{"formula": "rhombohedral InCuO", "sg": "R-3m", "xc": "hybrid DFT (HSE06)", "remark": "doubtful: the average over energy may be far from the value at the Fermi level itself, and can even change the other way", "density of states within about 0.4 eV of the Fermi level [states/eV per atom]": 0.076}
{"formula": "Hg3CdS2Se2", "sg": "R-3m", "case": "on the lattice of Pb3CdS2Se2", "xc": "DFT-PBEsol", "density of states within about 0.2 eV of the Fermi level [states/eV per atom]": 0.536}
{"formula": "CV2", "sg": "P-3m1", "xc": "hybrid DFT (HSE06)", "calculated band gap [eV]": 0.00, "experimental value": "VC0.5 (alloy, orthorhombic, Pbcn): band gap 0 eV (a metal, no gap)"}
{"formula": "orthorhombic CaCu3PdZn2", "sg": "Fmm2", "case": "ε_biax = -1.6% in the (001) plane", "xc": "DFT-PBEsol", "volume [Å³/atom]": 14.6}